Formula	Case	Theory	Remark	Isotropic component of the boron-11 hyperfine interaction [MHz]	A_dip(¹¹B) (A∥ = A_iso + 2A_dip) [MHz]
zinc blende BN	N vacancy defect neighboring O at the N position, charge +1, spin 1/2, about Cs symmetry, nucleus: B with 4 N at 1.54 to 1.57 Å, 3.92 Å from the atom with the most spin, mean of 2 alike	HSE06 hybrid DFT	this charge is never the stable one; in a test radical the isotropic part was over 25% off the all-electron value	6.66	1.32